Q: What does HSE06 hybrid DFT give for K replacing C in 4H-silicon carbide (at the 2b Wyckoff position with 4 Si nearest neighbours, average distance 1.88 Å)?
A: The distance from the K atom to its nearest neighbour, Si (charge -1) is 2.69 Å, the displacement of the K atom from the lattice site (charge -1) is 0.05 Å, the distance from the K atom to its nearest neighbour, Si (charge -2) is 2.70 Å and the displacement of the K atom from the lattice site (charge -2) is 0.06 Å.